Formula, Space group, System, Theory, Remark, Zr-91 spin-dipolar hyperfine constant A_dip (A∥ = A_iso + 2A_dip) [MHz]
monoclinic ZrO₂, "P2₁/c, #14", "calcium-for-zirconium substitution complexed with a hydrogen interstitial defect, charge 0, spin 1/2, about C1 symmetry, nucleus: Zr with 7 O at 2.05 to 2.32 Å, 2.14 Å from the atom with the most spin", DD-PBE0 on HSE06 geometries, this charge is never the stable one; the isotropic part lacks core polarization, 0.43
ordered Hf₀.₅Zr₀.₅O₂, "Pc, #7", "fluorine-for-oxygen substitution complexed with an yttrium-for-zirconium substitution, polar orthorhombic phase, Hf and Zr in alternate (001) planes, charge -1, spin 1/2, on the O site with 1 Hf and 2 Zr at a mean 2.11 Å, about C1 symmetry, nucleus: Zr with 6 O at 2.11 to 2.40 Å and 1 F at 2.19 Å, with the most spin", DD-PBE0 on HSE06 geometries, "hardly checked against measurements for such a metal; this charge is never the stable one; the orbital term is left out, and may be large; the isotropic part lacks core polarization", -13.2
m-HfO₂, -, "fluorine-for-oxygen substitution complexed with a zirconium-for-hafnium substitution, charge 0, spin 1/2, on the O site with 3 Hf at a mean 2.08 Å, about C1 symmetry, nucleus: Zr with 6 O at 2.13 to 2.27 Å and 1 F at 2.22 Å, part of the defect and with the most spin", r2SCAN on HSE06 geometries, "hardly checked against measurements for such a metal; the orbital term is left out, and may be large; the isotropic part lacks core polarization; in a test radical the isotropic part was over 25% off the all-electron value", -13.8
wurtzite AlN, "P6₃mc, #186", "zirconium-for-aluminum substitution complexed with a missing nitrogen atom, charge +1, spin 1/2, about Cs symmetry, nucleus: Zr with 4 N at 2.04 to 2.79 Å, part of the defect and with the most spin", HSE06, "hardly checked against measurements for such a metal; the orbital term is left out, and may be large; the isotropic part lacks core polarization", 17.0
tetragonal ZrSiO₄, "I4₁/amd, #141", "missing zirconium atom, charge -1, spin 1/2, about C1 symmetry, nucleus: Zr with 8 O at 2.11 to 2.29 Å, 4.22 Å from the atom with the most spin", PBEsol on HSE06 geometries, this charge is never the stable one; the state is in doubt; the isotropic part lacks core polarization, -0.19